Computed values

Calculations on SiF3I/NiSi(010) (Ni/Si-terminated, axis convention b < a < c) with RPBE//rev-vdW-DF2 (remark: the same calculation in rev-vdW-DF2 missed its lab check) yield a binding energy to the surface (negative if bound) of 0.23 eV and a formation energy ΔEf with respect to gaseous HF, SiH4, HI and H2 of -3.75 eV.
Calculations on an O atom (bonded to 1 In and 2 Ga; 1.90 Å from the defect) at an O vacancy holding two H (charge +2; as one H on metal and a hydroxyl; the missing O was bonded to 2 In and 1 Ga; nearest metals Ga at 1.9 Å, In at 2.3 Å, In at 2.3 Å, Ga at 3.6 Å and In at 3.7 Å) in amorphous In-Ga oxide (In:Ga = 1:1) with LAK on r2SCAN geometries (remark: such values missed their lab check; a learned potential made the glass) yield an electric quadrupole coupling constant C_Q of the O-17 nucleus of 4.47 MHz.
Calculations on a regular C-C bond near the interface of SiO2 with the (0001) and (000-1) faces of 4H-SiC (model 4) (1.1 Å into the 4H-SiC from interface 1, the Si face, (0001), of 4H-SiC against SiO2, total charge 0, reaction: C-C + H2 → C-H + H-C) with HISS (remark: one path at one site in one model; not checked against measurements) yield an initial-state energy relative to the isolated neutral site and gas-phase H2 of 0.18 eV, a transition-state energy, ETS, with the bare neutral site and H2 in the gas phase as the energy zero of 3.71 eV and a FS energy referenced to the separated reactants, neutral site and gas-phase H2 of -0.32 eV.
With RPBE, we obtain for a Mn substitutional on Al (Mn(Al)) in RuAl [Pm-3m] (remark: not checked against measurements) a formation energy above that of the most favorable Mn site, at the Ru-rich extreme where the formation energy of a native defect falls to zero of 0.00 eV, a formation energy above that of the most favorable Mn site, at the Al-rich extreme where the formation energy of a native defect falls to zero of 0.75 eV and a formation energy relative to the most stable Mn site, at the midpoint of the chemical potential range of 0.00 eV.
Calculations on MoO2Cl2 adsorbed on a full inhibitor layer of 1-hexyne (bound by BuCCH → C6H9* + ½ H2; 5.6 per nm²) on bare TiN(100) (1.78 nm² cell) with transition-state theory on r2SCAN+rVV10 (remark: not checked against measurements; with estimated vibrations) yield a log10(k_des/s⁻¹) for molecular desorption at 250 °C of 12.8.
With HSE06, we obtain for tetragonal (P42/nmc) ZrO2:Y with Y at a cation-site fraction of 18.8% and compensating V_O at an O-site fraction of 4.69% (zero stress, one Zr26Y6O61 special quasirandom structure (SQS)) (remark: not checked against measurements; the tetragonal cell is distorted, and is tetragonal only on average; nearer to cubic than to tetragonal) a smallest pseudocubic lattice constant of 5.139 Å, a middle pseudocubic lattice parameter of 5.141 Å and a long-axis lattice parameter of the pseudocubic cell of 5.145 Å.
Calculations on an O atom (neighbours In at 2.16 Å (which has 4 O), In at 2.23 Å (6 O), In at 2.32 Å (6 O), In at 2.34 Å (6 O); 4.51 Å from the defect) at an O vacancy holding one H (charge 0; as H on metal; the missing O was bonded to 4 In; nearest metals In at 2.0 Å, In at 2.2 Å, In at 2.2 Å, In at 2.7 Å and Zn at 3.6 Å) in indium zinc oxide (amorphous, 2 In per 1 Zn) with HSE06 on r2SCAN geometries (remark: a learned potential made the glass; it may ionize in a larger cell; this form is never the stable one in HSE06) yield an integrated s spin density within the atom's PAW sphere of 0.008 electrons and a p contribution to the atom's net spin in its projector augmented-wave (PAW) sphere of 0.071 electrons.
With rev-vdW-DF2, we obtain for CH3O adspecies on the Si termination of C54 TiSi2(111) a q_Bader(ads) of -0.83 e, an adsorption-induced work function shift Δφ for a surface area of 1.36 nm² per adsorbate of -0.36 eV and a maximum harmonic vibrational wavenumber of the adsorbate of 3038 1/cm.
Calculations on wurtzite-type GaN with scandium substituted on 50% of the cation sites ((0001) film, -2% biaxial strain, one Ga24Sc24N48 SQS, lowest-barrier unconstrained switching path found, 48 f.u.) with r2SCAN (remark: not checked against measurements) yield an energy barrier to polarisation reversal, ΔEb of 73.8 meV per formula unit.
With r2SCAN+rVV10, we obtain for a freestanding (111)-oriented ZrO2 thin film 5 cation layers thick, cut from the ferroelectric orthorhombic Pca2_1 phase (polar axis ∥ c, double-sided HCl adsorption at 3 per 46 Å² per face) (remark: the same calculation in HSE06 missed its lab check; it may have no barrier to the lower form; sensitive to the arrangement of H; only metastable; the k-mesh can miss a band edge) an E_vac − E_VBM(bulk) at the positive polar surface of 7.09 eV and an ionisation potential from the bulk valence band maximum at the negatively polarised face of 9.10 eV.
Calculations on Mo3Al [Pm-3n] with PBEsol + non-self-consistent spin-orbit coupling on rescaled r2SCAN geometries yield a bulk electronic density of states at EF of 0.406 states/(eV atom).
Calculations on halite-type AlN with scandium replacing 12.5% of the host cations (zero stress, one Al42Sc6N48 special quasirandom structure (SQS)) with r2SCAN+rVV10 yield an a lattice parameter of 4.104 Å.
Calculations on an O atom (bonded to 2 In, 1 Ga and 1 Zn; 3.88 Å from the defect) at interstitial H (charge +1; as a hydroxyl; nearest metals Zn at 2.4 Å, In at 2.5 Å, Ga at 2.5 Å, Ga at 2.5 Å and Zn at 2.6 Å) in amorphous indium gallium zinc oxide with an atomic ratio of In:Ga:Zn = 2:1:2 with HSE06 on r2SCAN geometries (remark: such values missed their lab check; a learned potential made the glass) yield an electric quadrupole coupling constant C_Q of the O-17 nucleus of -3.95 MHz.
With RPBE ΔSCF on r2SCAN+rVV10 geometries, we obtain for a Si atom (bonded to N and 3 C) of intact adsorbed SiMe3(NEt2) on adsorbate-free Mo(110) (adsorbate coverage of 0.89 per nm²) (remark: not checked against measurements; the hole is probably overscreened in this small cell) a core-level Si 2p3/2 binding-energy shift (relative to Si bonded to N and 3 C in gaseous SiMe3(NEt2), after adding the adsorbate-free surface's work function) of 0.08 eV.
With PBEsol, we obtain for Ni randomly substituted for Al in NiAl [Pm-3m] (6.1 defects per 100 lattice sites, i.e. 12% of the Al sublattice) a typical nearest-neighbour Al–Al separation of 2.82 Å, a typical distance d(Al–Ni) to the closest Ni atom of 2.43 Å and a typical nearest-neighbour Ni–Ni separation of 2.49 Å.
With DD-r2SCAN, we obtain for an Ir substitutional on Ga (Ir(Ga)) in InGaZnO4 [P2/m] (cation-ordered phase, lowest-total-energy configuration at each defect charge) (remark: not checked against measurements) a donor level (0/+) above Ev of 2.64 eV, a linear pressure coefficient of ε(+1/0) − E_VBM of -5 meV/GPa and a pressure dependence of the (+1/0) level depth below EC, d(EC − ET)/dP of 28 meV/GPa.